Computed values

formula, space group, case, functional, cleavage energy Ecl [J/m^2]
FeC₆Sn₂N₆, "P3̄, No. 147", "two-dimensional (2D) nanosheet, 2 layers thick", MACE-MPA-0+D3(BJ) (machine-learned potential), 1.10
LaOAt, "P4/nmm, No. 129", "two-dimensional (2D) nanosheet, thickness 1 layer", r2SCAN+D3(BJ), 0.27
CBiO₃, "R3̄m, No. 166", "two-dimensional (2D) nanosheet, 2 layers thick", DFT-LDA, 0.34
Sb₂SSe₂, "R3̄m, No. 166", "two-dimensional (2D) nanosheet, thickness 1 layer", r2SCAN+D4, 0.26
Pd₂Te₂SeS, "P3m1, No. 156", "two-dimensional (2D) nanosheet, thickness 1 layer", rVV10, 0.96
ScSbS₃, "P2₁/m, No. 11", "two-dimensional (2D) nanosheet, 2 layers thick", PET-OMat-S+D3(BJ) (machine-learned potential), 0.33
Mg₂Al₂Se₅, "P3̄m1, No. 164", "two-dimensional (2D) nanosheet, 2 layers thick", HSE06+D3, 0.19
TlCrO₂Cl₂, "Pmm2, No. 25", "two-dimensional (2D) nanosheet, thickness 1 layer", rVV10, 0.29